First-principles data

Rh4AsP [R-3m] by DFT (r2SCAN) -> partial DOS of Rh 4d states at E_F per eV and Rh atom 0.36, partial DOS of As 4s states at E_F per eV and As atom 0.039, partial DOS of As 4p states at E_F per eV and As atom 0.13, partial DOS of P 3p states at E_F per eV and P atom 0.13
Ti2Ga3Al4 [C2/m, monoclinic] by DFT (r2SCAN) -> electronic DOS at the Fermi energy 0.40 per eV per atom
Li8MnO6 [R-3] by r2SCAN+U shifted to the HSE06 gap -> real part of the refractive index at 589 nm with the electric field perpendicular to c 1.95, refractive index n in the crystallographic c direction at λ = 589 nm 1.98
Rb2CrCl4F2 [Fmmm, orthorhombic] by r2SCAN+U+rVV10 -> total magnetic moment per atom 0.00 μ_B/atom